First-principles data

According to DFT-r2SCAN, InKSe2 (No. 122) has a conduction-band effective mass of 0.29 m₀.